Computed values

r2SCAN predicts that Gd$_{6}$PtAg$_{2}$ [P$\bar{6}$2m, No. 189] has a total magnetic moment per atom of 5.49 μ_B/atom. r2SCAN+rVV10 predicts that KH$_{3}$PO$_{4}$Cl [P3, No. 143] has a total magnetic moment per atom of 0.00 μ_B/atom. r2SCAN gives K$_{4}$MgP$_{2}$ [R$\bar{3}$m, No. 166] a total magnetic moment per atom of 0.00 μ_B/atom. r2SCAN0 predicts that ordered Cs$_{0.5}$Li$_{0.5}$Cl [P4/nmm, No. 129] has a total magnetic moment per atom of 0.00 μ_B/atom. r2SCAN predicts that ZrRh6Si3P [P-6m2] has a total magnetic moment per atom of 0.00 μ_B/atom. r2SCAN gives ZrTiAl4 [P63mc] a total magnetic moment per atom of 0.00 μ_B/atom. optB86b-vdW predicts that SrSn$_{2}$Cl$_{6}$ [P31m, No. 157] has a total magnetic moment per atom of 0.00 μ_B/atom. r2SCAN predicts that Na2MnWO6 [Fm-3m] has a total magnetic moment per atom of 0.00 μ_B/atom.